DFT results

Q: What does HLE16 give for Pb2Zr3O8 [C2/m, monoclinic]?
A: The hole effective mass (harmonic mean over directions) is 1.004 m_e.

Task: estimate the r2SCAN meta-GGA result for Ru3Pd3Al5Sn [Cmm2, orthorhombic] (-1% biaxial strain in the (001) plane).
Answer: unit-cell edge length a 4.316 Å, b-axis lattice constant 12.95 Å, c-axis lattice parameter 6.055 Å, density ρ 8.595 g/cm^3, average nearest-neighbour interatomic distance 2.577 Å and d_min(Al–first shell) 2.534 Å

Task: estimate the optPBE-vdW result for Ge4Se3Te [Pm, monoclinic] (-1.6% uniaxial strain along [010]).
Answer: calculated VBM–CBM gap 0.73 eV

Q: What does r2SCAN meta-GGA give for Sc4ZnCdGa2 [P4/mmm]?
A: The density of states within about 0.2 eV of the Fermi energy is 0.640 states/eV per atom.